- Sr2MgO2ClBr in I4mm: r2SCAN (remark: without LO-TO splitting) ω_max(Γ) 532 cm⁻¹
- In3Se2S2 in C2/m, -4.5% biaxial strain in the (001) plane: PBEsol (remark: without LO-TO splitting) ω_max(Γ) 262 cm⁻¹